Task: estimate the r²SCAN result for the recoil ejection of H from the surface of Si(100)-(2×1), with one H on each dimer atom, then modified (added HCl: 1.7 per nm²) (kick along the outward normal to the H atom, which has 1 H-Si bond to the surface and lies 0.56 Å below the highest atom, 1.18 nm² cell at 0 K) (remark: Bader's method divides the host's own bonds unreliably).
Answer: average Bader charge on the bonded Si neighbours prior to recoil 0.61 e